DFT results

O vacancy in low-density a-InGaZnO₄ (density 4.75 g/cm³) (mean over samples, Fermi level at the conduction band minimum, against ½O2) was studied in HSE06 (relaxed in HSE06) (remark: a learned potential made the glass; not checked against measurements), where its site-minimum formation energy, charge +2 equals 2.84 eV and its site-minimum formation energy, charge 0 equals 2.38 eV.